With rev-vdW-DF2 on r2SCAN+rVV10 geometries, we obtain for the reaction Al-O + H2 → Al-H + H-O of one molecule with one Al-O bond in non-crystalline HfAl$_{2}$O$_{5}$ (single site chosen for a low-energy product: bond length 1.73 Å, Al under attack bound to 4 O, departing O bound to 3 Al with angles of 116° and 125° to that bond) (remark: the same calculation in r2SCAN+rVV10 missed its lab check on reaction energies; a learned potential made the glass; other bonds change too; the search is unsure in glasses with a metal; the attacked bond doesn't fully break) an energy of the product minus that of the free molecule plus the empty glass of 0.74 eV.